InAs subjected to a strain of +1.2% was studied in VASP (HSE06, coarse mesh), where its log₁₀ Cp (direct Auger) equals -27.49 cm⁶/s and its valley offset ΔE from Γ to the lower of X and L equals 1.19 eV.